First-principles data

[r2SCAN+rVV10] F6PdZr in R-3, at a pressure of 4.5 GPa: DOS within ~0.2 eV of EF = 1.099 states/eV per atom
[r²SCAN] AuMg4Rh in Cmmm: DOS within ~0.2 eV of EF = 0.379 states/eV per atom
[r2SCAN+rVV10] Al2C3Ti5 MAX phase, (11-20) plane strained biaxially by +2%, remaining dimensions unchanged: DOS within ~0.2 eV of EF = 0.323 states/eV per atom
[GGA-PBEsol] InNi2Pd in I-4m2: DOS within ~0.2 eV of EF = 1.213 states/eV per atom, Fermi velocity averaged over the Fermi surface = 2.232 10⁵ m/s
[PBEsol+D3(BJ)] CaAuAs in P-6m2, -2.4% uniaxial strain along [1-100]: DOS within ~0.2 eV of EF = 0.304 states/eV per atom, Fermi velocity averaged over the Fermi surface = 4.802 10⁵ m/s, E_strained − E_unstrained = 4.586 meV per atom, σ_uniaxial (tensile > 0) = -2.940 GPa
[rVV10] Al2CoMn in P4/mmm: DOS within ~0.2 eV of EF = 0.706 states/eV per atom, Fermi velocity averaged over the Fermi surface = 2.886 10⁵ m/s, near-EF spin polarization = -65.27 %, maximum local spin moment = 1.625 μ_B, MCA energy (positive for easy-axis anisotropy) = -0.063 meV per atom, MAE per unit volume (positive for easy-axis anisotropy) = -0.824 MJ/m³
[DFT-LDA] AlB2-type hafnium diboride in P6/mmm: DOS within ~0.2 eV of EF = 0.104 states/eV per atom
[r²SCAN] InY2Zn2 in P4/mbm (remark: doubtful): DOS within ~0.2 eV of EF = 0.741 states/eV per atom
[optB86b-vdW] Se2TaTe2Zr in P-3m1: DOS within ~0.2 eV of EF = 0.489 states/eV per atom
[SG4] Ag3Pt4Sn in I4/mmm, +1.2% isotropic strain within the (110) plane (remark: doubtful: the k-mesh, or the interpolation on it, may be too coarse): DOS within ~0.2 eV of EF = 0.356 states/eV per atom
[SOGGA] TaNbMo2 in Pmmm, -1% biaxial strain in the (010) plane: DOS within ~0.2 eV of EF = 0.636 states/eV per atom, Fermi velocity averaged over the Fermi surface = 7.114 10⁵ m/s, E_strained − E_unstrained = 3.614 meV per atom, mean in-plane stress (negative in compression) = -3.543 GPa
[GGA-PBEsol] TiIr5 in F-43m, on the lattice of TiCo5: DOS within ~0.2 eV of EF = 0.908 states/eV per atom, arithmetic mean of the Voigt and Reuss shear moduli = 306.3 GPa, aggregate Young's modulus Y (VRH) = 833.5 GPa, elastic constant C11 = 1342 GPa, elastic constant C12 = 823.8 GPa, elastic constant C44 = 342.4 GPa
[HSE] Pd5Zn3 in Cmmm, +3% isotropic strain within the (010) plane: DOS within ~0.2 eV of EF = 0.228 states/eV per atom
[BEEF-vdW] Au2BCoMg in P4/mmm: DOS within ~0.2 eV of EF = 0.549 states/eV per atom, near-EF spin polarization = -33.10 %, maximum local spin moment = 1.092 μ_B
[r²SCAN] Ba4In in I4/m: DOS within ~0.2 eV of EF = 0.942 states/eV per atom, arithmetic mean of the Voigt and Reuss shear moduli = 6.33 GPa, aggregate Young's modulus Y (VRH) = 15.94 GPa, elastic constant C11 = 14.67 GPa, elastic constant C12 = 9.06 GPa, elastic constant C13 = 6.74 GPa
[mBEEF] V5Ru2Fe in I4/mmm, -2% uniaxial strain along [001]: DOS within ~0.2 eV of EF = 0.729 states/eV per atom